Simulation summary

fluorinated m-HfO₂(1̄11) slab with 18.3 F atoms per nm² of surface, surface Hf atom (bonded to 3 F and 4 O; 2.7 Å below the surface's top heavy atom; one of 3 alike)
functional: HSE06 ΔSCF on r2SCAN+rVV10 geometries
remark: its lab check passed, but had no case like this; the surface is metastable, as it has a lower form; its calibration, in a metal, may not carry over; less sure for a transition metal in a compound
Hf 4f7/2 core-electron binding energy (CEBE) relative to vacuum after calibration to a single measured line: 24.72 eV

am-SiO₂ with a surface OH concentration of 4.1 per nm², Hf atom (in ClHHfO; bonded to O and Cl, and to 3 O of the surface) of the adsorbed product of the step (O)2HfCl2* + H2O → (O)2HfCl(OH)* + HCl (earlier: HfCl4 binds at O-H and loses Cl as HCl, then the grafted group loses Cl as HCl to another O-H), adsorbed at a surface density of 0.69 × 10¹⁴ per cm²
functional: r2SCAN ΔSCF on r2SCAN+rVV10 geometries
remark: its lab check passed, but had no case like this; one small patch, and a learned potential made the glass; the surface is metastable, as it has a lower form; its calibration, in a metal, may not carry over; the product may have lower forms; less sure for a transition metal in a compound
Hf 4f7/2 binding energy (referenced to the vacuum level of the adsorbate-free surface, calibrated to one measured line): 23.08 eV